Calculated properties

formula	space group	case	theory	remark	work function Φ [eV]	experimental value
rhombohedral ZnAuMgBa	R3m, no. 160	(11-20) surface, 4.7 Å thick layer	HSE12s+SOC	-	2.5	-
Al2Au	-	(311) thin film, approximately 13 Å thick	HISS+SOC	-	4.7	-
tetragonal AlWNbTi	P4mm, no. 99	(110) surface, 6.9 Å thick layer	r2SCAN+D3(BJ)-ATM	-	4.7	-
tetragonal Zn3TiSc2	P4/mmm, no. 123	(110) surface, 13.7 Å thick layer	SOGGA	-	3.9	-
Sr4RhAg	-	(010) film, about 14 Å thick (on the ordered crystal's own axes), with Ba for the outermost Sr	PBEsol	-	2.4	-
orthorhombic VBaS3	Cmc2_1, no. 36	(110) surface, 17.2 Å thick layer	PBEsol	-	3.5	-
orthorhombic Ga5Cu2Ba	Immm, no. 71	(010) surface, 7.1 Å thick layer	PBEsol	-	3.7	-
cubic Cu3Ge	Pm-3m, no. 221	(311) surface, 11.0 Å thick layer	HSE06	-	4.4	Cu3Ge (ε1, orthorhombic, Pmmn): work function = 4.47 eV (film, epitaxial on c-plane sapphire, average, calibrated against HOPG, KPFM)
tetragonal FeHfGe	I4/mmm, no. 139	(001) surface, 6.6 Å thick layer	r2SCAN	-	3.4	-
tetragonal InAgAu2	I-4m2, no. 119	(100) surface, 10.2 Å thick layer	MGGAC	-	4.5	-
tetragonal CoRh2Cr	I4/mmm, no. 139	(100) surface, 7.4 Å thick layer	HSE12s	-	4.4	-
hexagonal Cu3Ti	P6_3/mmc, no. 194	(0001) surface, 8.3 Å thick layer	optB86b-vdW	-	4.6	-
tetragonal ordered RuGe0.5Sn0.5	P4/mmm, no. 123	(110) surface, 4.4 Å thick layer	optB88-vdW	-	4.8	-
hexagonal V2ScB6	P6/mmm, no. 191	(10-10) surface, 9.1 Å thick layer	HSEsol	-	5.5	-
hexagonal Nb4GeC2Sb	P-6m2, no. 187	(11-20) surface, 4.9 Å thick layer	vdW-DF2	-	4.0	-
ScLaP2	-	(11-20) thin film, around 12 Å in thickness, indices relative to the ordered structure's axes, outermost La exchanged for Lu	r2SCAN	-	4.1	-
rhombohedral Ru	R-3m, no. 166	(0001) surface, 4.3 Å thick layer	OFR2	-	5.0	Ru (P63/mmc): work function = 5.52 eV (single crystal, (0001) face, photoemission)
tetragonal In8Au	I4/mmm, no. 139	(110) surface, 13.9 Å thick layer	HSE06	-	4.1	-
tetragonal Ga2MgSiAs4	I-42m, no. 121	(100) surface, 5.8 Å thick layer	PBEsol	doubtful	4.5	-
trigonal MoTa2Ti6	P-3, no. 147	(0001) surface, 5.6 Å thick layer	HSE06	-	3.3	-
tetragonal ZnCoHfSc	P4mm, no. 99	(110) surface, 6.7 Å thick layer	r2SCAN	-	4.0	-
Cu2NiTi	-	(010) thin film, around 8 Å in thickness, indices relative to the ordered structure's axes, outermost Cu exchanged for Pt	mBEEF	doubtful: the cells may differ in a second way, such as a distortion that only some of them made, so their differences needn't come from the stated change	4.9	-
tetragonal Ga4CuY5	P4/mmm, no. 123	(110) surface, 7.4 Å thick layer	HISS	-	3.6	-
orthorhombic Co2Fe3Mn	Cmmm, no. 65	(010) surface, 11.9 Å thick layer	HSE06	-	4.7	-
orthorhombic CoZrMg	Cmcm, no. 63	(001) surface, 11.9 Å thick layer	r2SCAN	-	3.7	-
MoTi2Ge2Si4	-	(001) thin film, around 13 Å in thickness, indices relative to the ordered structure's axes, outermost Si exchanged for Sn	PBEsol	-	3.7	-
tetragonal Pd3Ir	I4/mmm, no. 139	(100) surface, 7.8 Å thick layer	PBEsol	-	5.3	-
UCuAs2	P4/nmm	(100) surface, 7.8 Å film	r2SCAN	-	4.4	-
tetragonal PtCaSiGe2	I4mm, no. 107	(100) surface, 13.1 Å thick layer	r2SCAN	-	4.2	-
tetragonal Ru4WTa5	P4/mmm, no. 123	(101) surface, 9.4 Å thick layer	BLYP	-	3.6	-
tetragonal Ni2Nb	I4/mmm, no. 139	(001) surface, 15.6 Å thick layer	MS1	-	5.1	-
V3Ag2	I4/mmm	(110) surface, 4.2 Å film	r2SCAN	-	4.4	-